Simulation summary

With r2SCAN meta-GGA, we obtain for the (100) surface of La3NiCu3 [C2/m] (10.0 Å film) a work function of 3.1 eV.
With HISS, we obtain for the (010) Cs<sub>2</sub>LiSb surface [Cmcm] (21.8 Å thick layer) an electron affinity of 2.1 eV.